Formula  Space group  Case  Method  Result
ordered Hf0.5Ti0.5O2  I41/amd  -  DFT (PBE)  highest Gamma-point phonon wavenumber of the calculated cell 891.2 cm⁻¹
Ca3F8Mg  Immm  -  DFT (PBE)  highest Gamma-point phonon wavenumber of the calculated cell 445.4 cm⁻¹; ΔH_mix relative to MgF2 (P42/mnm) and CaF2 (P42/mnm) 21.41 meV atom⁻¹
CuAg3Cl4  P-43m  -  PET-OMAD-S (machine-learned potential)  highest Gamma-point phonon wavenumber of the calculated cell 244.3 cm⁻¹; ΔH_mix relative to CuCl (F-43m) and AgCl (F-43m) -1.205 meV atom⁻¹
Cl3HfI3Rb2  Fmm2  -  SevenNet-0 (machine-learned potential)  highest Gamma-point phonon wavenumber of the calculated cell 297.2 cm⁻¹
FePbTh  P-62m  -  SevenNet-0 (machine-learned potential)  highest Gamma-point phonon wavenumber of the calculated cell 189.6 cm⁻¹
AlB2N3  -  two-dimensional (2D) nanosheet  DFT (PBEsol)  highest Gamma-point phonon wavenumber of the calculated cell 1211 cm⁻¹
HgPb2S4Sn  P2/m  -  SevenNet-0 (machine-learned potential)  highest Gamma-point phonon wavenumber of the calculated cell 230.2 cm⁻¹
Ag3CuI4  P-43m  -  DFT (PBE)  highest Gamma-point phonon wavenumber of the calculated cell 117.9 cm⁻¹
rocksalt ClLi  -  -  r2SCAN meta-GGA  highest Gamma-point phonon wavenumber of the calculated cell 237.6 cm⁻¹
rock-salt SnSe  Fm-3m  -  r2SCAN meta-GGA  highest Gamma-point phonon wavenumber of the calculated cell 82.14 cm⁻¹
TaNbW2S7O  Cm  -  PET-MAD-S 1.6 (machine-learned potential)  highest Gamma-point phonon wavenumber of the calculated cell 587.2 cm⁻¹
PbS2Se2Sn7Te4  P1  -  MACE-MPA-0 (machine-learned potential)  highest Gamma-point phonon wavenumber of the calculated cell 154.4 cm⁻¹; ΔH_mix relative to Pb4SSeTe2 (C2/m) and Sn4SSeTe2 (C2/m) 1.123 meV atom⁻¹
O6PbSrTi2  I-42m  -  MACE-MPA-0+D3(BJ) (machine-learned potential)  highest Gamma-point phonon wavenumber of the calculated cell 795.9 cm⁻¹
GaN  -  sheet  r2SCAN meta-GGA  highest Gamma-point phonon wavenumber of the calculated cell 837.8 cm⁻¹
O4SnZr  I41/a  -  MACE-MPA-0+D3(BJ) (machine-learned potential)  highest Gamma-point phonon wavenumber of the calculated cell 700.3 cm⁻¹
O8TaTi2V  Pmm2  -  PET-OMat-S (machine-learned potential)  highest Gamma-point phonon wavenumber of the calculated cell 936.5 cm⁻¹; ΔH_mix relative to TiVO4 (P21/m) and TiTaO4 (P21/m) -78.56 meV atom⁻¹
La2LuO6Sc  P3m1  -  DFT (PBEsol)  highest Gamma-point phonon wavenumber of the calculated cell 634.5 cm⁻¹
rocksalt AgBr  Fm-3m  -  DFT (PBEsol)  highest Gamma-point phonon wavenumber of the calculated cell 134.5 cm⁻¹
BaO6SrZr2  I-42m  -  DFT (PBE)  highest Gamma-point phonon wavenumber of the calculated cell 764.0 cm⁻¹; Voigt–Reuss–Hill shear modulus 87.97 GPa; Hill Young's modulus EH 218.9 GPa; elastic stiffness constant C11 239.9 GPa; elastic stiffness constant C12 77.28 GPa; elastic stiffness constant C13 88.54 GPa
ordered Sn0.625Si0.375  P-43m  -  DFT (PBEsol)  highest Gamma-point phonon wavenumber of the calculated cell 319.1 cm⁻¹; mixing energy relative to Si and Sn in the Fd-3m structure 162.6 meV atom⁻¹
ordered InSb0.5P0.5  P-4m2  -  r2SCAN meta-GGA  highest Gamma-point phonon wavenumber of the calculated cell 285.7 cm⁻¹
Al5GaS3Se3  -  two-dimensional (2D) nanosheet  PET-OMAD-S (machine-learned potential)  highest Gamma-point phonon wavenumber of the calculated cell 467.5 cm⁻¹; E_mix (reference: Ga2SeS and Al2SeS sheets of the same type) -4.619 meV atom⁻¹
As2S3  C2/m  -  rev-vdW-DF2  highest Gamma-point phonon wavenumber of the calculated cell 330.6 cm⁻¹